Computed values

orthorhombic Rh3Zn2Al in Cmmm, orthorhombic by DFT-PBEsol => E_form -0.7 eV atom⁻¹
HfNiGe in F-43m, neutral Ni interstitial, 24-atom cell, from the pure elements by DFT (r2SCAN) => formation energy E_f 1.1 eV
Pd2AgGa, (110)-cut slab, approximately 8 Å thick, with Cu on the outermost Ag sites by DFT-PBEsol => average nearest-neighbor distance 2.557 Å, height difference Δz between the highest and lowest atoms 6.535 Å, nearest-neighbour separation between a substitutional atom and the host film 2.614 Å
4H-germanium, substitutional lithium (site 2 of 2), 12.5% Li doping by DFT (r2SCAN) => a-axis lattice constant 3.892 Å, c 14.46 Å, mean distance between the dopant and its 4 nearest neighbours 2.763 Å, ΔV_atom/V_atom 3.977 %
orthorhombic NbFeP(010) slab in Pnma, orthorhombic, 3.6 Å thin film by PBEsol+DMFT => long-time d-shell moment in the paramagnet (maximum over sites) 0.679 μ_B, maximum instantaneous local moment of a d shell 1.871 μ_B, mass enhancement factor 1.646
cubic WGa4 in Im-3m, cubic, neutral tungsten-on-gallium antisite defect, 25-atom supercell, W-rich conditions by TM (remark: doubtful: it includes the strain energy of another functional's geometry) => formation energy E_f 4.6 eV
monoclinic CuIn3(010) slab in P2_1/m, monoclinic, 15.8 Å thin film by hybrid DFT (HSE06) => calculated bandgap 0.0 eV
tetragonal BaMg2Au2 in I4/mmm, tetragonal, silver replacing gold, substitution level 1/10 by DFT-PBEsol => substitution energy E_sub 0.9 eV